DFT results

We ran LAK on r2SCAN geometries on an O atom (bonded to 4 Zn at 1.93 to 1.99 Å) in amorphous GaZnO_x (Ga/Zn = 1/2) (undefected host, quenched structure no. 3) (remark: such values missed their lab check; a learned potential made the glass) and found that its C_Q (e²qQ/h) of ¹⁷O is -2.07 MHz.
We ran r2SCAN on an O atom (bonded to 3 In and 1 Zn; 3.93 Å from the defect) at interstitial H (charge -1; as H on metal; nearest metals In at 1.8 Å, In at 2.1 Å, In at 2.4 Å, Zn at 3.0 Å and Zn at 3.1 Å) in amorphous InZnO_x (In/Zn = 2/1) (remark: such values missed their lab check; a learned potential made the glass; usually not the lowest form at this charge) and found that its C_Q (e²qQ/h) of ¹⁷O is -2.55 MHz and its quadrupolar asymmetry parameter η$_{Q}$ is 0.46.
When an O atom (of a hydroxyl; neighbours Zn at 1.98 Å (which has 4 O), Zn at 2.07 Å (5 O), Zn at 2.40 Å (5 O); H at 0.977 Å; 0.98 Å from the defect) at interstitial H (charge +1; as a hydroxyl; nearest metals Zn at 2.4 Å, Zn at 2.5 Å, Zn at 2.6 Å, Zn at 2.8 Å and Zn at 2.8 Å) in amorphous GaZnO_x (Ga/Zn = 1/5) (spectral broadening 1 eV, measured ZnO peak used as the energy calibration standard) is calculated with r2SCAN with a full core hole (remark: not checked against measurements; a learned potential made the glass), the O K-edge absorption cross section at the 1st of 3 peaks is 1.27 Mb, the absolute height of the 2nd of 3 peaks in the oxygen K-edge absorption spectrum is 0.57 Mb and the O K-edge XANES intensity at the top of peak 3 of 3 (as a cross section) is 0.49 Mb.
When amorphous Ti$_{38}$B$_{25}$N$_{37}$ with one Ti atom replaced by La (mean across local environments, one per site) is calculated with PBEsol on r2SCAN geometries (remark: not checked against measurements; a learned potential made the glass), the substitution energy relative to bulk La and bulk Ti is 2.09 eV.
When the reaction In-O + H2S → In-SH + H-O of one molecule with one In-O bond in glassy In$_{2}$O$_{3}$ (attack at the In of one InO5 unit, on a typical 2.1 Å bond whose leaving O is shared by 4 In at 99°, 106° and 126° to it) is calculated with r2SCAN on r2SCAN+rVV10 geometries (remark: barely checked against measurements; a learned potential made the glass; other bonds change too; probably about 0.2 eV too low, to judge by coupled cluster on molecules; the search is unsure in glasses with a metal; includes a lasting rearrangement of the glass), the ΔE‡ (relative to the separated gas molecule and glass) is 4.33 eV.
When the reaction Si-CH3 + H2S → Si-SH + CH4 of one molecule with one Si-CH3 bond in organosilicate glass (SiCOH) with CH3/Si = 1 (Si$_{22}$C$_{22}$O$_{33}$H$_{66}$ model) (at one 1.85 Å bond picked for a low product, with the attacked Si bonded to 2 O and 2 C, and the leaving C to 3 H and 1 Si at angles of 111°, 111° and 112° to the bond, in the product) is calculated with r2SCAN+rVV10 (remark: the glass is a bond-switching model), the distance of the molecule's sulfur atom from the attacked silicon atom is 2.15 angstrom.
When cleavage of CH$_{4}$* into CH$_{3}$* and H* on Mo(321) with 7.2 CH$_{3}$ per nm² preadsorbed (lateral cell area: 1.11 nm²) is calculated with harmonic transition-state theory on optB88-vdW//rev-vdW-DF2 (remark: the same calculation in rev-vdW-DF2 missed its lab check on clean surfaces' barriers; the search may have missed a lower arrangement of the layer), the decadic logarithm of the forward rate coefficient in s⁻¹ at 200 °C is -0.8, the decadic logarithm of the forward rate coefficient in s⁻¹ at 300 °C is 1.1, the decadic logarithm of the forward rate coefficient in s⁻¹ at 400 °C is 2.5, the lg(k$_{rev}$/s⁻¹) at 300 °C, site-normalised, unit coverages is 0.7 and the log10 of the reactive sticking coefficient at 300 °C, neglecting site blocking by the layer is -9.6.
We ran r2SCAN ΔSCF on r2SCAN+rVV10 geometries on a C atom (in C6H15O6Si; bonded to H, 2 O and C) of the adsorbed product of the step O-Si(OEt)3* + O3 → O-Si(OEt)2(OCHMe-OOOH)* (earlier: Si(OEt)4 binds at O-H and loses OEt as EtOH) on α-cristobalite SiO$_{2}$(101) surface with 4.9 single silanol groups per nm² (surface coverage 0.61 nm⁻²) (remark: its lab check passed, but had no case like this; the product may have lower forms) and found that its C 1s core-level binding energy (CLBE, from the surface's pre-adsorption vacuum level, aligned to one measured peak) is 294.13 eV.
When a substitutional Pd impurity at the Sr site in tausonite (SrTiO$_{3}$) is calculated with HSE06 (remark: less sure for a partly filled d or f shell; the host's gap is unsure), the acceptor ionization energy (0/-1) is 2.73 eV, the E$_{CBM}$ - E(0/-1) is 0.60 eV, the E(-1/-2) - E$_{VBM}$ is 2.98 eV and the E$_{CBM}$ - E(-1/-2) is 0.35 eV.
When a P monovacancy paired with a substitutional Si impurity at the In site in ZB InP (lowest-energy configuration for each charge state) is calculated with r2SCAN (remark: the pair may not be bound), the lowest of the three principal elastic dipole components, charge +2, Fermi level pinned to the VBM (positive = lattice dilation) is -2.9 eV, the P$_{2}$ (principal elastic dipole components ordered P$_{1}$ ≤ P$_{2}$ ≤ P$_{3}$, positive = expansive), q = +2, E$_{F}$ = E$_{VBM}$ is -2.9 eV and the largest principal value of the elastic dipole tensor in charge state +2 with the Fermi level at the VBM (positive for lattice expansion) is 1.3 eV.
We ran r2SCAN on an O monovacancy paired with a substitutional F impurity at the O site in zircon (ZrSiO$_{4}$) (defect charge of -1) (remark: such values missed their lab check) and found that its initial-state shift in Si 2p core-electron binding energy (ΔCEBE) from its perfect-crystal value, for a single atom 1.4 Å from the defect center is -1.18 eV, its oxygen 1s initial-state chemical shift in binding energy, referenced to the perfect lattice and averaged over the 2 atoms in the lower-valued of 2 distinct sets lying 2.5 Å from the centre of the defect is -0.40 eV, its mean O 1s BE shift vs. defect-free bulk in the initial-state approximation (2 atoms 2.5 Å from the defect centre, higher-valued of 2 groups at this distance) is -0.17 eV, its initial-state E$_{B}$(defective) − E$_{B}$(pristine) for O 1s, averaged over 2 atoms 3.1 Å from the defect center is -0.26 eV, its initial-state E$_{B}$(defective) − E$_{B}$(pristine) for O 1s, averaged over 2 atoms 3.8 Å from the defect center is -0.19 eV and its initial-state E$_{B}$(defective) − E$_{B}$(pristine) for O 1s, averaged over 3 atoms 4.0 Å from the defect center is -0.19 eV.
When the gas-phase dissociative electron attachment e⁻ + CoCp(py) → Co(py)⁻ + Cp (py: pyridine) is calculated with B2GP-PLYP-D3(BJ)//ωB97X-D3(BJ) (remark: not checked against measurements; the double hybrid and the other functionals disagree; a ground state's spin is unsure), the E$_{th}$ (thermochemical, 0 K) is 3.56 eV.